r²SCAN run on Pr6Fe13Cu in I4/mcm finished: theoretical density = 7.17 g cm⁻³, energy relative to competing phases = 53 meV per atom, D(EF) = 0.81 per eV per atom